C15H9BrMnN3O3 (P-1) by r2SCAN+rVV10 => distance to the next valence band 0.01 eV
ScTiBe2Si2 (P-3m1, No. 164) by DFT (r2SCAN) => field gradient Vzz (Sc) 0.31 ×10²¹ V/m², field gradient's asymmetry (Sc) 0.00, quadrupole coupling size (Sc) 1.65 MHz, highest NQR line (Sc) 0.354 MHz, field gradient Vzz (Ti) -1.77 ×10²¹ V/m², field gradient's asymmetry (Ti) 0.00
La3Mg2Ag3In (Amm2, No. 38) by DFT (r2SCAN) => width of hyperbolic range 0.00 eV, mean interband ε2 from 800 to 2500 nm 38
La12Co6Sb (Im-3) by DFT (r2SCAN) => nearest neighbours (Co–Co) 2.27 Å, nearest neighbours (La–Co) 2.77 Å, nearest neighbours (La–Sb) 3.74 Å
UCoAl4 (P-62m) by DFT (r2SCAN) => resistivity times mean free path along worst axis 47.4 ×10⁻¹⁶ Ω m²
CaRhAs (P-62m, No. 189) by DFT (r2SCAN) => interband ε2 (3 eV) 6.5, interband ε2 (5 eV) 7.7
Sr2NpO4 (Pbam) by r2SCAN+U => magnetisation 0.31 T
MgPd5Cu2 (I4/mmm) by DFT (r2SCAN) => states at the Fermi level 0.63 per eV per atom
NiSbO4 (Imma, No. 74) by r2SCAN+U => effective density of valence states at 300 K 3.7e+19 per cm³, distance to the next valence band of its spin 0.05 eV, distance to the valence top of the other spin 0.65 eV
CaSn2Te4 (Cmcm, No. 63) by r2SCAN+rVV10 => sunlight absorbed by an opaque piece 50 %, daylight through a 10 nm film 25 %, width of hyperbolic range 0.00 eV, mean interband ε2 from 800 to 2500 nm 27
LiOsO4 (P2/c) by DFT (r2SCAN) => states at the Fermi level per eV per atom of its element (Os 5d) 0.91, states at the Fermi level per eV per atom of its element (O 2p) 0.22
HfTa2Cr8Al (P3m1, No. 156) by DFT (r2SCAN) => elastic constant (C11) 356 GPa, elastic constant (C12) 165 GPa, elastic constant (C13) 170 GPa, elastic constant (C33) 330 GPa, elastic constant (C44) 75.8 GPa, elastic constant (C14) 3.3 GPa
AgZn4Al7 (P-3m1, No. 164) by DFT (r2SCAN) => colour CIELAB (L*) 93, colour CIELAB (a*) 0.00, colour CIELAB (b*) -1, colour CIELAB (C*) 1
SRO (SrRuO3) (C2/m, No. 12), 99Ru Mössbauer spectroscopy by DFT (r2SCAN) => isomer shift against Ru metal (Ru) -0.20 mm/s, quadrupole coupling (Ru) 0.66 mm/s, field gradient Vzz (Ru) 8.57 ×10²¹ V/m², field gradient's asymmetry (Ru) 0.37
Ta2NiSi2 (C2/m, No. 12) by DFT (r2SCAN) => mean Bader basin volume (Ta) 14.3 Å³, mean Bader basin volume (Ni) 12.8 Å³, mean Bader basin volume (Si) 14.2 Å³
La2Cu3Si5 (Ibam, No. 72) by DFT (r2SCAN) => volume 17.3 Å³/atom